## CdSn2Te3 (I4/mmm), neutral Cd vacancy, 30-atom cell
rev-vdW-DF2 results
electronic density of states near the Fermi level (within about 0.4 eV): 0.324 states/eV per atom

## D03 Fe₃Si, manganese incorporated on the iron sublattice (Mn_Fe) (next to 4 Fe and 4 Si), 8.33% Mn-doped
vdW-DF2 results
electronic density of states near the Fermi level (within about 0.4 eV): 0.925 states/eV per atom
degree of spin polarisation around E_F: 36.92 %
total spin magnetic moment of the cell: 14.77 μB
largest atomic spin magnetic moment: 2.286 μB

## Sc₂BiSe (R3m)
PET-OMAD-S (machine-learned potential) results
compression modulus: 74 GPa

## H₂MnP₂O₇ (C2/c)
DD-r2SCANH results
computed largest spacing between adjacent energy levels near the Fermi level: 7.914 eV
computed energy gap between occupied and unoccupied states: 7.914 eV
largest atomic spin magnetic moment: 4.450 μB

## MoIr₃O₈ (R3̄), neutral oxygen vacancy (V_O) (next to 3 Ir), 24-site supercell
r²SCAN results
electronic density of states near the Fermi level (within about 0.4 eV): 0.327 states/eV per atom

## NiCuGa₄ (Fmmm), zinc incorporated on the nickel sublattice (Zn_Ni), on 1 of 4 sublattice sites
LDA results
remark: doubtful: it includes the strain energy of another functional's geometry
substitution energy: 1.2 eV

## WRhPt₁₄ (P4/mmm), neutral platinum vacancy (V_Pt) (site 4 of 5), 32-site supercell
r²SCAN results
electronic density of states near the Fermi level (within about 0.4 eV): 1.080 states/eV per atom

## NiF4 (P-1), Cl substituting for F (3-fold site), 1 in 28
N12 results
total spin magnetic moment of the cell: 14 μB
largest atomic spin magnetic moment: 1.628 μB